Within non-SCC DFTB (tight binding), beta-quartz silicon dioxide ((10-10) plane strained biaxially by +0.75%) is found to have an E_strain of 0.987 meV atom⁻¹ and a half-trace of the in-plane stress tensor (compression negative) of 1.628 GPa.
Within r²SCAN, Rb2CuCoF6 (space group C2/m) is found to have a net magnetic moment μ of 0.40 Bohr magnetons per atom.
PtGe2 (space group Pnnm) (-2% biaxial strain in the (001) plane) was studied in r²SCAN, where its maximum first-shell bond length around germanium equals 2.517 angstrom and its strain component in the direction normal to (001) equals 4.093 %.
Within r²SCAN, ordered InP0.5As0.5 (space group P-4m2) ([001]–[100] shear strain: +2.25%) is found to have an E_strain of 1.788 meV atom⁻¹ and a shearing stress (τ) of 0.947 GPa.
Within MS2, NaS3Ta (space group R3m) (under 2 GPa pressure) is found to have a calculated band gap Eg of 0.57 eV.
BiO3Ru (space group R3c) ((11-20) plane strained biaxially by -1%) was studied in PBEsol, where its density of states within about 0.2 eV of the Fermi energy equals 0.603 states/eV per atom, its E_strain equals 1.631 meV atom⁻¹ and its half-trace of the in-plane stress tensor (compression negative) equals -2.204 GPa.
Within LDA, Ba2O6TiZr (space group Fm-3m) (remark: doubtful) is found to have a directionally averaged hole effective mass (harmonic mean) of 1.159 m₀.
CaSi2Tl2 (space group P4mm) was studied in PBEsol (remark: doubtful), where its density of states within about 0.2 eV of the Fermi energy equals 0.238 states/eV per atom.
Within PBE, BBi4GaY2 (space group P3m1) is found to have a volume of 34.7 Å3/atom.
Within PBE, Pd3Bi2S2 (space group C2/m) is found to have a ΔHf of -0.35 eV per atom.
Cu2PdSn (space group Fm-3m) was studied in PBEsol, where its ρ equals 10.10 g/cm3, its mean NN distance equals 2.659 angstrom, its lattice parameter along the a axis equals 6.141 angstrom and its mean distance between the palladium site and the 8 closest atoms equals 2.659 angstrom.
Within LDA, zinc-blende aluminium phosphide ((110) plane strained biaxially by +1.2%) is found to have a volume of 20.5 Å3/atom.
Within r²SCAN, N7Sc4Y3 (space group Cm) ((001) plane strained biaxially by -2%) is found to have an E_strain of 14.90 meV atom⁻¹ and a half-trace of the in-plane stress tensor (compression negative) of -9.235 GPa.
Within PBE+D3(BJ), AuBr (space group P42/ncm) (+0.8% biaxial strain in the (001) plane) is found to have an E_strain of 0.252 meV atom⁻¹ and a half-trace of the in-plane stress tensor (compression negative) of 0.200 GPa.
BaHgO2 (space group R-3m) (+2.4% strain along the [1-100] axis, no transverse cell relaxation) was studied in LDA, where its E_strain equals 2.834 meV atom⁻¹ and its σ (uniaxial, tension positive) equals 1.734 GPa.
HfPtSe4 (space group P2/m) was studied in PBE+D3(BJ), where its volume equals 22.4 Å3/atom.
Within PBE, FeMn5Sn2 (space group Amm2) ((010) plane strained biaxially by -1.2%) is found to have a density of states within about 0.2 eV of the Fermi energy of 0.822 states/eV per atom, a spin polarization near the Fermi level of 6.76 %, a largest atomic spin magnetic moment of 1.736 Bohr magnetons, an E_strain of 3.559 meV atom⁻¹ and a half-trace of the in-plane stress tensor (compression negative) of -3.422 GPa.
NaLi3H4 (space group Pmmm) (+1.5% biaxial strain in the (100) plane, other dimensions held) was studied in LDA, where its directionally averaged hole effective mass (harmonic mean) equals 0.623 m₀.
rock-salt zirconium mononitride (+1.5% uniaxial strain parallel to [001]) was studied in PBEsol (remark: without LO-TO splitting), where its highest-frequency Γ mode without LO–TO splitting equals 505 cm⁻¹.
Gd2Ru3Si5 (space group Ibam) was studied in PBE+U, where its largest atomic spin magnetic moment equals 6.900 Bohr magnetons.
Within MACE-MPA-0 (machine-learned potential), Al2GaInO6 (space group R3) is found to have a G_VRH of 94.74 GPa, an E_VRH of 244.7 GPa, an elastic constant C11 of 355.3 GPa, an elastic constant C12 of 155.9 GPa, an elastic constant C13 of 108.5 GPa and an elastic constant C33 of 312.8 GPa.
YSc2InN4 (space group P2/m) was studied in r2SCAN+D3(BJ) (remark: doubtful), where its static dielectric constant ε0 equals 44.7.
Within HSE06@PBE, Mo2S3Se5W2 (space group P3m1) ((0001) plane strained biaxially by -1.6%) is found to have a calculated band gap Eg of 1.05 eV.
Within LDA, half-Heusler titanium nickel tin (space group F-43m) ((001) plane strained biaxially by +1.5%) is found to have a calculated band gap Eg of 0.37 eV.